First-principles data

ωB97X-D3(BJ) run on gas-phase oxidative addition Pt(acac)2 + N2H4 → Pt(acac)2(NH2)2, acac: acetylacetonate finished: N-N distance (broken bond, in the product) = 2.91 Å, N-N Mayer bond order (broken bond, in the product) = 0.00, Pt-N distance (new bond in the product) = 1.98 Å, Pt-N Mayer bond order (new bond in the product) = 1.00, Hirshfeld charge on the Pt in the product = 0.69 e
ωB97X-D3(BJ) run on the transition state of the gas-phase oxidative addition RuCl4 + N2H4 → Ru(NH2)2Cl4, triplet path, step 2 of 2 (remark: spin-contaminated) finished: N-N distance (bond that the reaction breaks) = 2.16 Å, N-N Mayer bond order (bond that the reaction breaks) = 0.28, Ru-N distance (shorter bond that the reaction forms) = 1.91 Å, Ru-N Mayer bond order (shorter bond that the reaction forms) = 0.96, Ru-N distance (longer bond that the reaction forms) = 2.08 Å, Ru-N Mayer bond order (longer bond that the reaction forms) = 0.57